{"compound": "(010)-oriented Sc2TiSiO7 surface", "space_group": "Cm", "system": "4.3 Å film", "method": "DFT (PBEsol)", "E_vac − E_VBM [eV]": 5.34}
{"compound": "PbSn4Se5", "space_group": "I4/mmm", "system": "(110) surface, 12.0 Å film", "method": "rVV10", "E_vac − E_VBM [eV]": 4.15}
{"compound": "(001)-oriented rock-salt RbCl surface", "space_group": "Fm-3m", "system": "13.1 Å film", "method": "vdW-DF-cx", "E_vac − E_VBM [eV]": 5.82}
{"compound": "(11-20)-oriented Y2PtPdBi2 surface", "space_group": "R3m", "system": "9.4 Å film", "method": "DFT (PBEsol)", "E_vac − E_VBM [eV]": 3.62}
{"compound": "SnPbS2", "system": "slab cut parallel to the (110) plane, about 12 Å thick ({100} on the underlying cubic axes)", "method": "DFT-LDA", "E_vac − E_VBM [eV]": 4.42}
{"compound": "(110)-oriented zircon-type HfSiO4 surface", "system": "9.4 Å film", "method": "PBE0@PBE", "E_vac − E_VBM [eV]": 9.55}
{"compound": "(0001)-oriented Lu2S3 surface", "space_group": "R-3c", "system": "12.0 Å film", "method": "AM05", "E_vac − E_VBM [eV]": 6.90}
{"compound": "(100)-oriented MgSiO3 surface", "space_group": "C2/m", "system": "6.2 Å film", "method": "HSE06@PBE", "E_vac − E_VBM [eV]": 9.10}